Computed values

LDA+U gives SrMgTi2O6 (space group Fm-3m, #225) a ΘD (elastic) of 735.5 K.
PBEsol predicts that In5AlN3As3 (space group P3m1, #156) has a ΘD (elastic) of 282.7 K.
PBEsol predicts that SrCaMgAsSb (space group Cmc2_1, #36) has a ΘD (elastic) of 266.7 K.
SevenNet-0 (machine-learned potential) gives scandium niobate (space group C2/c, #15) a ΘD (elastic) of 483.0 K.
PBEsol predicts that ZrPd2O6 (space group P-31m, #162) has a ΘD (elastic) of 544.7 K.
PET-OMat-S (machine-learned potential) predicts that MnHfF6 (space group P-1, #2) has a ΘD (elastic) of 324.9 K.
PET-OMAD-S (machine-learned potential) gives Hf2ZnGa5 (space group Cmmm, #65) a ΘD (elastic) of 343.3 K.
PBEsol predicts that NaGaIn2I6 (space group R-3, #148) has a ΘD (elastic) of 85.56 K.
PBEsol predicts that Be2Zn3STe4 (space group R3m, #160) has a ΘD (elastic) of 245.5 K.
BEEF-vdW predicts that KLaSe2 (space group P6_3/mmc, #194) has a ΘD (elastic) of 214.4 K.
PET-OMat-S (machine-learned potential) gives Co2InB2 (space group Cmmm) a ΘD (elastic) of 376.9 K.
PBEsol gives Hf3MoC4 (space group Pmmm, #47) a ΘD (elastic) of 589.1 K.
PBEsol gives Al2GeS (space group I-42d) a ΘD (elastic) of 391.2 K.
SG4 gives CaSn3Te4 (space group Pm-3m, #221) a ΘD (elastic) of 215.9 K.
PBEsol gives ordered Zr1.5Ti0.5N2O (space group Cm, #8) a ΘD (elastic) of 559.1 K.
PBEsol predicts that ZnIn4P4S (space group R3m, #160) has a ΘD (elastic) of 297.9 K.